Calculations on PbGe2Br6 (C2/m, #12) with LAK yield an electron band mass of 0.95 m_0. Calculations on K2CdCl2Br2 (I4/mmm, #139) with r²SCAN yield an electron band mass of 0.47 m_0. Calculations on RbAuSeTe2 (C2/c, #15) with r²SCAN yield a heat of formation of -0.50 eV per atom. Calculations on intermetallic LuScTiCo3 (C2/m, #12) with vdW-DF yield a magnetic moment of 0.17 Bohr magnetons per atom. Calculations on intermetallic V2CrFe (Fm-3m, #225) with HSE06 yield a heat of formation of 0.28 eV per atom. With HSE06, we obtain for intermetallic MgAg5 (P-62m, #189) a volume of 17.9 Å3/atom. Calculations on Ga2BNP2 (Cm, #8) with MACE-MPA-0 (machine-learned potential) yield a Debye temperature derived from elastic moduli of 428.3 K. With HSE06, we obtain for gahnite (zinc aluminate) (-1.5% uniaxial strain along [111]) a calculated bandgap of 5.96 eV.